First-principles data

monoclinic ZrO₂ (space group P2₁/c, #14), Rh_Zr, charge +1, spin 1, about C1 symmetry, nucleus: Rh with 6 O at 1.82 to 2.14 Å, part of the defect and with the most spin by HSE06 hybrid DFT (remark: transition-metal guests' couplings missed their lab check; the orbital term is left out, and may be large) → smallest-magnitude principal value of the ¹⁰³Rh hyperfine tensor 16.8 MHz, middle-magnitude eigenvalue of the ¹⁰³Rh hyperfine tensor A 46.9 MHz, largest-magnitude eigenvalue of the ¹⁰³Rh hyperfine tensor A 51.0 MHz, core-polarisation contribution to A_iso(Rh-103) 12.4 MHz